the gas-phase protolysis Mo(CH2CHCH2)Cp(CO)2 + HCl → MoCpCl(CO)2 + CH3CHCH2 was studied in ωB97X-D3(BJ), where its Mo-C distance (reacting bond in the first reactant) equals 2.20 Å, its Mo-C Mayer bond order (reacting bond in the first reactant) equals 1.98, its Hirshfeld charge on the Mo in the first reactant equals 0.38 e, its H-Cl distance (reacting bond in the second reactant) equals 1.28 Å and its H-Cl Mayer bond order (reacting bond in the second reactant) equals 0.99.

Within ωB97X-D3(BJ), the reactant complex of the gas-phase ligand exchange Mo(CH2CHCH2)Cp(CO)2 + AlCl3 → MoCpCl(CO)2 + Al(CH2CHCH2)Cl2 (multiplicity: singlet) is found to have a Mo-C distance (bond that the reaction breaks) of 2.20 Å, a Mo-C Mayer bond order (bond that the reaction breaks) of 1.97, a Al-Cl distance (bond that the reaction breaks) of 2.13 Å, a Al-Cl Mayer bond order (bond that the reaction breaks) of 1.07, a Mo-Cl distance (bond that the reaction forms) of 4.36 Å and a Mo-Cl Mayer bond order (bond that the reaction forms) of 0.00.

an intermediate of the gas-phase ligand exchange MoHCp(CO)3 + AlH3 → MoH2(CO)3 + AlH2Cp (singlet, with both the reactant and the product bonds) was studied in ωB97X-D3(BJ), where its Mo-C distance (bond that the reaction breaks) equals 2.64 Å, its Mo-C Mayer bond order (bond that the reaction breaks) equals 0.49, its Al-H distance (bond that the reaction breaks) equals 1.71 Å, its Al-H Mayer bond order (bond that the reaction breaks) equals 0.54, its Mo-H distance (bond that the reaction forms) equals 1.88 Å and its Mo-H Mayer bond order (bond that the reaction forms) equals 0.41.

the gas-phase ligand-exchange reaction MoO2I2 + Al(CH3)3 → MoO2(CH3)I + Al(CH3)2I was studied in ωB97X-D3(BJ), where its Mo-C distance (new bond in the first product) equals 2.09 Å, its Mo-C Mayer bond order (new bond in the first product) equals 1.06, its Hirshfeld charge on the Mo in the first product equals 0.82 e, its Al-I distance (new bond in the second product) equals 2.47 Å, its Al-I Mayer bond order (new bond in the second product) equals 1.13 and its Hirshfeld charge on the Al in the second product equals 0.53 e.